{"compound": "Nb2MoZn", "space_group": "P4/mmm, #123", "system": "(110) slab, d_slab = 11.5 Å", "method": "optB86b-vdW", "work function [eV]": 4.83}
{"compound": "TiNi5Cu2", "space_group": "I4/mmm, #139", "system": "(100) slab, d_slab = 5.4 Å", "method": "LDA", "density of states within about 0.2 eV of the Fermi level [states/eV per atom]": 0.923}
{"compound": "La2CoMnO6", "space_group": "R-3", "system": "Al substituting for Mn, 1 in 4", "method": "HSE", "remark": "doubtful: the cell isn't fully relaxed", "density of states within about 0.4 eV of the Fermi level [states/eV per atom]": 0.000, "net spin moment of the cell [μB]": 22, "largest spin moment on one atom [μB]": 3.122}
{"compound": "Al7P2As3Sb2", "space_group": "R3m", "method": "HSE", "calculated widest gap near the Fermi level [eV]": 0.935, "calculated gap between filled and empty levels [eV]": 0.935}
{"compound": "Mg2ZnO3", "space_group": "Cmmm, #65", "method": "r²SCAN", "formation energy [eV/atom]": -2.50}
{"compound": "CaNiO3", "space_group": "R-3c, #167", "system": "yttrium substitutional on calcium, substitution level 1/8", "method": "LDA", "calculated gap between filled and empty levels [eV]": 0.000}
{"compound": "PbSnS2", "space_group": "P-1, #2", "method": "HSE", "calculated gap between filled and empty levels [eV]": 0.157}
{"compound": "PtAl4Si", "space_group": "P4/mmm, #123", "system": "bismuth substitutional on silicon, substitution level 1/4", "method": "M11-L", "density of states within about 0.4 eV of the Fermi level [states/eV per atom]": 0.293}
{"compound": "2H-CuAlO2", "space_group": "P63/mmc", "system": "Zr substituting for Cu, 1 in 8", "method": "mBEEF", "remark": "doubtful: the moment doesn't fit the electron count, so bands are partly filled on this k-mesh", "net spin moment of the cell [μB]": 1.56, "largest spin moment on one atom [μB]": 0.568}
{"compound": "Ba2CoZnN", "space_group": "P4/mmm, #123", "system": "iridium substitutional on cobalt, substitution level 1/6", "method": "PET-OMat-S (machine-learned potential)", "substitution energy [eV]": -0.73}
{"compound": "thortveitite-type calcium pyroarsenate", "system": "(110) slab, d_slab = 16.6 Å", "method": "PBEsol+D3(BJ)", "remark": "doubtful: it includes the strain energy of another functional's geometry", "surface energy [J/m2]": 0.82}
{"compound": "Mg2IrSi2", "space_group": "P4/mbm, #127", "method": "MS1", "remark": "doubtful: it includes the strain energy of another functional's geometry", "formation energy [eV/atom]": -0.37}
{"compound": "ScHfN2", "space_group": "R-3m, #166", "system": "(11-20) slab, d_slab = 9.5 Å", "method": "GGA-PBEsol", "density of states within about 0.2 eV of the Fermi level [states/eV per atom]": 0.450}
{"compound": "B2S2O9", "space_group": "C2, #5", "method": "SOGGA", "calculated smallest direct gap [eV]": 7.394}
{"compound": "Ge7S3Se2Te2", "space_group": "P1, #1", "system": "arsenic substitutional on tellurium (site 2 of 2), substitution level 1/4", "method": "GGA-PBEsol", "lattice constant a [Å]": 3.872, "lattice constant b [Å]": 8.761, "lattice constant c [Å]": 10.01, "mean distance from the doped site to its 6 nearest neighbours [Å]": 2.713, "change in volume per atom [%]": -2.977}
{"compound": "WMo11", "space_group": "Immm", "system": "neutral Mo vacancy (site 1 of 5), 24-atom cell", "method": "mBEEF", "density of states within about 0.4 eV of the Fermi level [states/eV per atom]": 0.662}